Calculated properties

ωB97M-V//ωB97X-D3(BJ) predicts that the gas-phase dissociation YH2⁺ → YH + H⁺ (remark: not checked against measurements) has a dissociation energy at 0 K of 9.89 eV.
transition-state theory on optB88-vdW//r²SCAN+rVV10 predicts that (1-ethyl-1,4-cyclohexadiene)(ethylbenzene)ruthenium adsorbed on a full inhibitor layer of 3-hexyne (bound by hexyne → C6H9* + ½ H2; 2.8 per nm²) on bare TiN(100) (1.78 nm² cell, gas at 10 Pa) (remark: not checked against measurements; with estimated vibrations) has a log10 of the equilibrium fractional coverage by the intact molecule, ignoring reactions (250 °C) of -5.8.
transition-state theory on rev-vdW-DF2//r²SCAN+rVV10 gives the reaction OH* + BuNH2 → C4H10N* + H2O (BuNH2 = butylamine) on a-Al2O3 slab with 7.2 surface OH per nm² (surface cell area 1.11 nm², p = 10 Pa) (remark: not checked against measurements; one patch of a glass that a learned potential made; the slab has a lower form) a Arrhenius activation energy of desorption of the gaseous product (250 °C) of 0.66 eV and a log10 of the rate constant of desorption of the gaseous product in s⁻¹ (250 °C) of 10.1.
optB86b-vdW gives a bilayer of PtSSe (S-Pt-Se from the bottom) on H-MoTe2 in AbA AbC stacking (anion positions in capital letters, lowest plane first, strained to remove the lattice mismatch) (remark: not checked against measurements; sensitive to the choice of valence shells) an energy relative to AbA BcA stacking of 124.11 meV per unit cell and an interlayer spacing between the facing atomic planes of 3.851 Å.
HSE06 on r²SCAN geometries gives an O atom (bonded to 2 In and 1 Zn; 3.67 Å from the defect) at an O vacancy (charge +2; the missing O was bonded to 1 Ga and 2 Zn; nearest metals Zn at 2.1 Å, Zn at 3.1 Å, Zn at 3.3 Å, Zn at 3.4 Å and In at 3.4 Å) in low-density amorphous structure of InGaZnO4 at 5.24 grams per cubic centimetre (remark: such values missed their lab check; a learned potential made the glass; includes a lasting rearrangement of the glass) a quadrupole coupling C_Q of ¹⁷O of 5.24 MHz.
HSE06 predicts that a-Ga2O3 with interstitial O (site where the 0 charge state forms a peroxide anion, each O coordinated to two Ga, at 1.88 and 2.15 Å for one O and 1.98 and 2.08 Å for the other) (remark: a learned potential made the glass; not checked against measurements, and a related check on crystals missed; a single hole may be bound too weakly; one site in one model) has a transition level below conduction band (0/-1) of 1.45 eV, a transition level below conduction band (-1/-2) of 2.07 eV, a transition level above valence band (0/-1) of 1.99 eV and a transition level above valence band (-1/-2) of 1.36 eV.
RPBE on rescaled r²SCAN geometries predicts that a free-standing 0.44 nm thick (111) film of Ir (Fm-3m) (2 atomic layers, 300 K, current along [1-21]) (remark: not checked against measurements) has a ballistic conductance per width of 12.0 G₀/nm, a ballistic conductance per cross-sectional area of 2.07 ×10¹⁵ S/m², a ratio to the bulk's ballistic conductance per area of 1.05 and a ratio to the bulk's conductivity (at the same constant relaxation time) of 0.721.
r²SCAN+rVV10 predicts that bis(cyclopentadienyl)dimethylhafnium adsorbed on a full inhibitor layer of butylphosphonic acid (bound by BuPO3H2 → PC4H10O3* + ½ H2; 5.4 per nm²) on clean W(110) (1.48 nm² supercell) has a shortest distance from the molecule's H to an inhibitor's H of 2.22 Å, a height of the precursor's Hf above the undisturbed layer's top heavy atom of 3.1 Å and a net Bader charge of the adsorbed molecule of 0.00 e.
optB88-vdW//rev-vdW-DF2 gives Al(CH3)Cl(a) → AlCl(a) + CH3(a), CoAl(110), Al/Co termination (remark: this method puts whole depositions too far uphill) a reaction energy (each species adsorbed separately) of -0.17 eV.
PBE0-D3(BJ)//ωB97X-D3(BJ) gives gaseous GaH3(NMe3) (name: trihydrido(trimethylamine)gallium) (remark: not checked against measurements; the ion is at best metastable) an anion vertical detachment energy (the anion is in loosely held pieces) of 1.08 eV.
r²SCAN + T-matrix and Boltzmann transport gives tantalum on the hafnium site in baddeleyite-type hafnium oxide (charge state +1, free-carrier scattering neglected, defect concentration 1 × 10²⁰ cm⁻³, directionally averaged) (remark: this method missed its lab check on dopants that give free carriers; the defect's scattering is probably a little low; the change in the bonds probably reaches beyond the atoms calculated; the host's anharmonic force constants fit less well than usual) a lattice thermal conductivity at 300 K (with only the defect's force-constant change) of 12.8 W/(m K).
PBE0-D3(BJ)//ωB97X-D3(BJ) gives the gas-phase ion-pair formation e⁻ + MnI(CO)5 → Mn(CO)5⁺ + I⁻ + e⁻ (remark: not checked against measurements) a thermochemical threshold energy at 0 K of 6.86 eV.
scalar-relativistic LDA gives a neutral H atom interacting with a neutral B atom in vacuum (head-on approach along the lowest potential curve found, at the stated c.m. energy) (remark: not checked against measurements) a distance of closest approach (at 1 eV) of 0.781 Å, a distance of closest approach (at 3 eV) of 0.728 Å, a distance of closest approach (at 10 eV) of 0.611 Å, a distance of closest approach (at 30 eV) of 0.4547 Å, a distance of closest approach (at 100 eV) of 0.2663 Å and a distance of closest approach (at 300 eV) of 0.1335 Å.
RPBE//r²SCAN+rVV10 predicts that the etch step *PtF5 + *F → PtF6(g) (the Pt is an adatom, and takes F from the terrace) on Pt(111) with its terrace covered by 8.4 F per nm² (1.07 nm² surface cell) (remark: not checked against measurements; its electronic state is in doubt; the open-shell product is less sure) has an overall barrier (largest rise from any state to a later one, desorption included) of 0.75 eV.
r²SCAN+rVV10 predicts that o-Hf0.75Zr0.25O2 (Pca2₁, polar) with 4.69% of O sites vacant and uncompensated (fully relaxed, one Hf24Zr8O61 SQS, lowest unconstrained polarization switching pathway found for 32 f.u.) (remark: the saddle is unconfirmed) has a volume per cation site (at the transition state) of 32.79 Å³ and a calculated band gap (at the transition state) of 1.4 eV.
transition-state theory on r²SCAN+rVV10 gives H2O adsorbed on a full inhibitor layer of benzenethiol (bound by PhSH + NH2* → C6H5S* + NH3; 3.4 per nm²) on amorphous Si3N4 with 4.3 NH2 and 4.3 NH per nm² (1.16 nm² cell, gas at 10 Pa) (remark: this method missed its lab check on layers' densities and losses; one patch of a glass that a learned potential made; the slab has a lower form) a log10 of the equilibrium fractional coverage by the intact molecule, ignoring reactions (250 °C) of -9.0.
CCSD(T)//PBE0-D3(BJ) gives the gas-phase reaction Sc(vinyl)3 → ScH(vinyl)2 + C2H2 (remark: not checked against measurements; the saddle lies below the separated products) an activation enthalpy at 298 K (one step) of 147.3 kJ/mol.
scalar-relativistic CCSD(T) predicts that a neutral As atom interacting with a neutral Mo atom in vacuum (energies in the center-of-mass system, classical scattering by the repulsive branch of the lowest state identified) (remark: not checked against measurements; less sure, as one determinant describes the pair poorly) has a momentum-transfer cross section (at 100 eV) of 4.51 Å², a momentum-transfer cross section (at 300 eV) of 2.80 Å² and a momentum-transfer cross section (at 1000 eV) of 1.49 Å².
r²SCAN predicts that an O atom (bonded to 2 In and 2 Ga; 3.69 Å from the defect) at interstitial H (charge +1; as a hydroxyl; nearest metals Ga at 2.5 Å, Zn at 2.7 Å, In at 2.8 Å, Ga at 3.4 Å and Ga at 3.4 Å) in amorphous InGaZnO_x (In/Ga/Zn molar ratio 1/3/2) (remark: such values missed their lab check; a learned potential made the glass) has a quadrupole coupling C_Q of ¹⁷O of 1.35 MHz and a field-gradient asymmetry η of 0.83.
LC-ωPBE-D3(BJ)/SMD//B3LYP-D4 predicts that the aqueous cleavage of the Si-N bond of Si(NH2)2(OH)-NHSiH3 (a cluster model of silicon nitride) by water (helped by NH4⁺) (3 further explicit waters, etchant at 1 mol/L, associative path) (remark: this method missed its lab check; ωB97M-V's Si-N barriers are far below those from measured etch rates) has a Gibbs energy barrier at 25 °C (largest rise from the reactants or any minimum reached first) of 44.2 kJ/mol and a log10 of the Eyring rate per bond in s⁻¹ (25 °C, 1 mol/L of etchant) of 5.1.
RPBE//rev-vdW-DF2 gives breakdown of CCC already adsorbed on Si-terminated NiSi2(111) into C2* and adsorbed C (remark: the surface itself rearranges) an activation barrier from the adsorbed reactant of 1.92 eV.
PBE0-D3(BJ)//ωB97X-D3(BJ) predicts that the formation of the Al(SiH3)⁺/H⁻ ion pair in electron collisions with free AlH(SiH3) molecules (remark: not checked against measurements) has a thermochemical threshold energy at 0 K of 8.92 eV.
r²SCAN-D4//ωB97X-D3(BJ) gives the gas-phase dissociation SnH2Et → SnHEt + H (remark: not checked against measurements) a bond dissociation energy at 0 K of 2.14 eV.
rev-vdW-DF2 gives CH3C(CH3)C(CH3)CH3 adsorbed on the Ru(0001) surface a shortest bond from adsorbate C to surface Ru of 2.25 Å and a longest C-C bond length within the adsorbate of 1.51 Å.